DFT (r2SCAN) predicts that an In atom (neighbours O at 2.04, 2.09, 2.13, 2.19 and 2.22 Å; nearest metal Ga at 2.95 Å; 4.76 Å from the defect) at an O vacancy (charge +1; the missing O was bonded to 3 In; nearest metals In at 2.2 Å, In at 2.3 Å, In at 3.0 Å, Zn at 3.2 Å and In at 3.7 Å) in amorphous InGaZnO4 of low density (4.75 g/cm³) (remark: not checked against measurements; a learned potential made the glass; this method's Ga and In couplings were 30 to 70% too small in two measured radicals; the isotropic part lacks core polarization; this form is never the stable one in HSE06) has an isotropic hyperfine constant A_iso of ¹¹⁵In of 205 MHz, a ¹¹⁵In A-tensor principal value (smallest by absolute value) of 203 MHz, a ¹¹⁵In hyperfine coupling tensor principal component (intermediate in magnitude) of 203 MHz and a largest-magnitude principal value of the ¹¹⁵In hyperfine tensor of 210 MHz.